Calculated properties

Calculations on Bi2VO5 [Ama2] with DFT-r2SCAN yield a Curie Weiss temperature of 60 K.
With DFT-r2SCAN, we obtain for VRh2Pt4 [#12] a hydrostatic bulk modulus of 258 GPa.